DFT results

MACE-MPA-0+D3(BJ) (machine-learned potential) gives NaLiO (Cmmm, orthorhombic) a volume of 12.4 Å3/atom. PBEsol gives TiV₅Al₂C₄ (P3m1, trigonal) (remark: without LO-TO splitting) a highest Γ-point phonon frequency of 716 1/cm. LDA gives LuZr₃ (P6̄m2, hexagonal) a formation energy of 0.01 eV per atom. HISS predicts that Ti₂GeN (R3̄m, rhombohedral) has a lowest Γ-point phonon frequency excluding acoustic modes (imaginary reported as negative) of 116.8 1/cm. PET-OMAD-S (machine-learned potential) gives Cd2Zn3S2Se3 (R3m) a GH of 22.85 GPa, a Young's modulus (Voigt–Reuss–Hill average) of 60.91 GPa, a c11 of 94.30 GPa, a c12 of 43.71 GPa, a c13 of 40.01 GPa and a c33 of 111.6 GPa. PBEsol predicts that Ta₂WAl (P4/mmm, tetragonal) has an orientation-averaged ρλ product of 15.51 10⁻¹⁶ Ω m², a bulk resistivity × MFP, basal plane of 13.57 10⁻¹⁶ Ω m², a c-axis resistivity scaling figure of merit (ρ0λ) of 21.73 10⁻¹⁶ Ω m², a Poisson's ratio from the Hill-averaged bulk and shear moduli of 0.307, a speed of sound (longitudinal, polycrystalline) of 4.783 km s⁻¹ and a transverse elastic wave velocity in the polycrystal of 2.522 km s⁻¹. MACE-MPA-0 (machine-learned potential) gives Al₂TaC₃ (P3̄m1, trigonal) (+2% biaxial strain in the (10-10) plane) an energy relative to the unstrained structure of 8.983 meV per atom and a direction-averaged in-plane stress σip (positive for tension) of 6.601 GPa. r2SCAN predicts that LiK₂AlCl₆ (Fm3̄m, cubic) has a volume of 23.0 Å3/atom. mBEEF gives Cu₂ZnHfS₂Te₂ (Fmm2, orthorhombic) (at 4 GPa) a calculated smallest direct gap of 0.971 eV. HLE17 gives SrPbF6 (Fm-3m) (remark: doubtful) a direction-averaged hole mass mh (harmonic mean) of 8.036 m₀. LDA gives NbPt₃ (Pm3̄m, cubic) a DOS near EF (about ±0.2 eV) of 1.370 states/eV per atom and a ⟨vF⟩ of 2.356 10⁵ m/s. PBEsol predicts that ordered In₀.₂Ga₀.₈As₀.₈Sb₀.₂ (Cm, monoclinic) has a formation energy of -0.24 eV per atom. LDA predicts that Mg₄Zn₂In (R3̄m, rhombohedral) has a DOS near EF (about ±0.2 eV) of 0.376 states/eV per atom. LDA predicts that LiNbRhTl (F4̄3m, cubic) has an effective mass of electrons of 0.34 m₀. r2SCAN predicts that Li₄AuI₂Cl (P2/m, monoclinic) has a formation energy of -1.25 eV per atom. HSE06+D3(BJ) gives TiMoS₃Se (P3m1, trigonal) a volume of 17.8 Å3/atom.